DFT results

formula; case; method; remark; result
aqueous cleavage of the Si-O bond of SiF2-O in the ring SiF2O(SiH2O)3 (a cluster model of SiO2) by F⁻; with 3 extra explicit water molecules and 1 M etchant, via an associative route; LC-ωPBE-D3(BJ)/SMD//B3LYP-D4; this method missed its lab check; "ΔG‡(25 °C, largest rise from reactants or any earlier minimum) 46.0 kJ mol⁻¹; log10(k_Eyring/s⁻¹) per bond at 25 °C with 1 mol/L etchant 4.7"
Si–N bond-breaking reaction between HF and Si(NHSiH3)2(NH2)-NHSiH3 (silicon nitride in the cluster approximation) under aqueous conditions; with 3 extra explicit water molecules and 1 M etchant, via an associative route; ωB97M-V/C-PCM//B3LYP-D4; "this method missed its lab check; probably overstates the barrier, as another protonated group would leave first; ωB97M-V's Si-N barriers are far below those from measured etch rates"; "ΔG‡(25 °C, largest rise from reactants or any earlier minimum) 68.8 kJ mol⁻¹; log10(k_Eyring/s⁻¹) per bond at 25 °C with 1 mol/L etchant 0.7"
the aqueous cleavage of the B-O bond of [B(OH)F2-OSiH3]⁻ (a cluster model of borosilicate glass) by F⁻; 3 further explicit waters, etchant at 1 mol/L, an alternative to the lowest path found, direct path with no adduct; LC-ωPBE-D3(BJ)/SMD//B3LYP-D4; "this method missed its lab check; continuum solvation is poor at so high a charge"; ΔG‡(25 °C, largest rise from reactants or any earlier minimum) 166.9 kJ mol⁻¹
Ge-H bond breaking on germanium with H2O as the attacking species (Ge(GeH3)(OH)2-H cluster, aq.); extra explicit H2O: 3, medium: pure water, mechanism: associative; LC-ωPBE-D3(BJ)/SMD//B3LYP-D4; "this method missed its lab check; ωB97M-V's barriers for Ge and SiGe are far above those from measured etch rates"; "ΔG‡(25 °C, largest rise from reactants or any earlier minimum) 151.4 kJ mol⁻¹; base-10 logarithm of the per-bond Eyring rate (s⁻¹) in neat water at 25 °C -13.7"
aqueous reaction of water with the SiGe model cluster SiH(GeH3)2-GeH3 that breaks the Si–Ge bond; extra explicit H2O: 3, medium: pure water, mechanism: associative; LC-ωPBE-D3(BJ)/SMD//B3LYP-D4; "this method missed its lab check; ωB97M-V's barriers for Ge and SiGe are far above those from measured etch rates"; "ΔG‡(25 °C, largest rise from reactants or any earlier minimum) 133.0 kJ mol⁻¹; base-10 logarithm of the per-bond Eyring rate (s⁻¹) in neat water at 25 °C -10.5"
the aqueous cleavage of the Si-Si bond of Si(SiH3)(OH)2-SiH3 (a cluster model of silicon) by OH⁻; 3 further explicit waters, etchant at 1 mol/L, associative path; ωB97M-V/C-PCM//B3LYP-D4; this method missed its lab check; "ΔG‡(25 °C, largest rise from reactants or any earlier minimum) 44.7 kJ mol⁻¹; log10(k_Eyring/s⁻¹) per bond at 25 °C with 1 mol/L etchant 5.0"
the aqueous cleavage of the Si-N bond of Si(OH)3-N(SiH3)2 (a cluster model of silicon nitride) by F⁻; 3 further explicit waters, etchant at 1 mol/L, an alternative to the lowest path found, associative path; PBE0-D3(BJ)/SMD//B3LYP-D4; "this method missed its lab check; ωB97M-V's Si-N barriers are far below those from measured etch rates"; ΔG‡(25 °C, largest rise from reactants or any earlier minimum) 82.0 kJ mol⁻¹
the aqueous cleavage of the Si-N bond of Si(NHSiH3)2F-NHSiH3 (a cluster model of silicon nitride) by H2O2 (keeping its O-O bond); 3 further explicit waters, etchant at 1 mol/L, associative path; LC-ωPBE-D3(BJ)/SMD//B3LYP-D4; "this method missed its lab check; ωB97M-V's Si-N barriers are far below those from measured etch rates"; "ΔG‡(25 °C, largest rise from reactants or any earlier minimum) 71.8 kJ mol⁻¹; log10(k_Eyring/s⁻¹) per bond at 25 °C with 1 mol/L etchant 0.2"
Si–O bond scission in Si(CH3)3–OH (low-k SiCOH cluster model) by HF together with H3O⁺ in water; 3 extra explicit H2O, [preassociated etchant] = 1 M, direct route, no adduct; r2SCAN-D4/SMD//B3LYP-D4; this method missed its lab check; "ΔG‡(25 °C, largest rise from reactants or any earlier minimum) 59.2 kJ mol⁻¹; common logarithm of the transition-state theory (TST) rate per bond per second with 1 molar pre-associated etchant at 25 °C 2.4"
aqueous etch step in which HF2⁻ breaks the Si-N bond of Si(NH2)2-NH in silicon nitride modeled as the ring cluster Si(NH2)2NH(SiH2NH); 3 additional explicit water molecules, 1 M etchant, associative pathway, not the lowest path found; ωB97M-V/SMD//B3LYP-D4; "this method missed its lab check; ωB97M-V's Si-N barriers are far below those from measured etch rates"; ΔG‡(25 °C, largest rise from reactants or any earlier minimum) 38.7 kJ mol⁻¹
rupture of the Si–O linkage of Si(OSiH3)2(OH)-OSiH3 (a molecular model of SiO2) in water on attack by HO2⁻ (whose O–O linkage stays intact); with 3 extra explicit water molecules and 1 M etchant, via an associative route; LC-ωPBE-D3(BJ)/SMD//B3LYP-D4; this method missed its lab check; "ΔG‡(25 °C, largest rise from reactants or any earlier minimum) 71.0 kJ mol⁻¹; log10(k_Eyring/s⁻¹) per bond at 25 °C with 1 mol/L etchant 0.4"
aqueous reaction of water with the Sc2O3 model cluster Sc(OH)F(H2O)-OSc(OH)2(H2O) that breaks the Sc–O bond; hydrolyzed in pure water, 3 more waters included explicitly; ωB97M-V/C-PCM//B3LYP-D4; "this method missed its lab check; the metal has fewer neighbors than in many solids, so may react far more easily than its film; the metal may hold too few waters; ωB97M-V's barriers on metals are below measured ones; forms with a further bridge, which can be much lower, were left out"; "ΔG‡(25 °C, largest rise from reactants or any earlier minimum) 54.9 kJ mol⁻¹; base-10 logarithm of the per-bond Eyring rate (s⁻¹) in neat water at 25 °C 3.2"
wet-etch step in which aqueous HF cleaves the Ge-H bond of SiGe (modeled as the cluster GeH(SiH3)F-H); with 3 extra explicit water molecules and 1 M etchant, via a direct route with no adduct, other than the lowest route identified; DLPNO-CCSD(T)/CBS//B3LYP-D4 plus ωB97M-V/SMD solvation; "this method missed its lab check; ωB97M-V's barriers for Ge and SiGe are far above those from measured etch rates"; ΔG‡(25 °C, largest rise from reactants or any earlier minimum) 145.8 kJ mol⁻¹
Ga–O bond cleavage in Ga(OH)2(H2O)-OGa(OH)2(H2O) (a cluster model of Ga2O3) by H2PO4⁻ in aqueous solution; 3 additional explicit water molecules, 1 M etchant, pathway in which the metal first binds the incoming group; ωB97M-V/C-PCM//B3LYP-D4; "this method missed its lab check; the metal has fewer neighbors than in many solids, so may react far more easily than its film; the metal may hold too few waters; ωB97M-V's barriers on metals are below measured ones; forms with a further bridge, which can be much lower, were left out"; "ΔG‡(25 °C, largest rise from reactants or any earlier minimum) 22.8 kJ mol⁻¹; log10(k_Eyring/s⁻¹) per bond at 25 °C with 1 mol/L etchant 8.8"
aqueous cleavage of the Si-H bond of Si(OSiH3)(SiH3)(OH)-H (a cluster model of silicon with oxygen) by OH⁻; with 3 extra explicit water molecules and 1 M etchant, via an associative route; DLPNO-CCSD(T)/CBS//B3LYP-D4 plus ωB97M-V/SMD solvation; this method missed its lab check; "ΔG‡(25 °C, largest rise from reactants or any earlier minimum) 52.5 kJ mol⁻¹; log10(k_Eyring/s⁻¹) per bond at 25 °C with 1 mol/L etchant 3.6"
the aqueous oxidation of the Si-Si bond of SiF2-Si on an edge of a ten-atom cage cut from silicon and capped with H, as on a (100) face (a cluster model of silicon) by H2O2; 3 further explicit waters, etchant at 1 mol/L, multistep oxidation; ωB97M-V/C-PCM//B3LYP-D4; this method missed its lab check; "ΔG‡(25 °C, largest rise from reactants or any earlier minimum) 67.2 kJ mol⁻¹; log10(k_Eyring/s⁻¹) per bond at 25 °C with 1 mol/L etchant 1.0"